Simulation summary

Calculations on cubic beryllium telluride (No. 216) (+1.5% biaxial strain in the (001) plane) with PBEsol yield a calculated E_g of 1.66 eV. Measurements on unstrained BeTe (zinc blende, F-43m) find a band gap of 2.8 eV (300 K, indirect, optical reflection).
Calculations on cubic CrMo3 (No. 225) with PBE (remark: doubtful: it includes the strain energy of another functional's geometry) yield a ΔH_mix from the Im-3m end members Cr and Mo of 55.60 meV per atom.